Calculated properties

compound & symmetry & case & functional & N(E) within ~0.4 eV of E_F [states/eV per atom] \\
\hline
LaPt5 & P6/mmm, No. 191 & - & DFT-PBE & 0.691 \\
C3N4Ti7 & R3m, No. 160 & S_N defect (site 3 of 4), 8.33% S & r²SCAN+rVV10 & 0.312 \\
CSi3 & P3m1, No. 156 & neutral Vac_Si defect (next to 1 C), 36-atom cell & r²SCAN+D4 & 0.109 \\
CuPt-ordered AsGa2Sb & R3m, No. 160 & Sn_Ga defect (next to 1 As and 3 Sb), 1 in 14 & DFT-r2SCAN & 0.115 \\